DFT results

Crystal	System	Method	Remark	⁶⁷Zn NMR quadrupolar coupling parameter C_Q [MHz]
amorphous ternary oxide containing gallium and zinc in a mole ratio of 1 to 2	Zn atom (bonded to 4 O at 1.90 to 2.08 Å), non-defective cell, melt-quench realization 3	LAK on r2SCAN geometries	such values missed their lab check; a learned potential made the glass	-22.1
amorphous ternary oxide containing indium and zinc in a mole ratio of 1 to 5	Zn atom (bonded to 4 O; 3.58 Å from the defect) at an O vacancy holding one H (charge -1; as H on metal; the missing O was bonded to 2 In and 1 Zn; nearest metals In at 1.7 Å, Zn at 1.8 Å, In at 2.6 Å, Zn at 2.8 Å and In at 3.0 Å)	HSE06 on r2SCAN geometries	such values missed their lab check; a learned potential made the glass; it may ionize in a larger cell; metals trap two of the electrons, and in HSE06 such forms are almost never as stable as charge +1	9.2